Compound & Case & Method & Remark & F 1s BE (vs. E_vac of the adsorbate-free surface, one-point calibration to experiment) [eV] \\
\hline
amorphous HfO2 with 6.7 F atoms/nm² & F atom (bonded to Mo; one of 3 alike) of intact adsorbed MoF6, θ = 0.84 nm⁻² & PBEsol ΔSCF on r²SCAN+rVV10 geometries & its lab check passed, but had no case like this; one small patch, and a learned potential made the glass; the surface is metastable, as it has a lower form; a bond of the surface opens; less sure, as electrons probably drifted into a level that the hole pulls down & 690.60 \\